With RPBE//r2SCAN+rVV10, we obtain for the reaction Ge (second layer) + Si (top layer) → Ge (top layer) + Si (second layer) (direct exchange between the top two layers; the two bonded atoms swap places directly, with no adatom or vacancy to help) on Cl-covered Si(001)-2×1, strained by −3.0% in its plane (2.22 nm² cell) (remark: not checked against measurements; a structure isn't fully relaxed) an activation energy barrier (E_a) of 2.72 eV, a reverse activation barrier E_a(rev) of 2.44 eV and an energetic span δE, max(E_j − E_i) with state j after state i of 2.72 eV.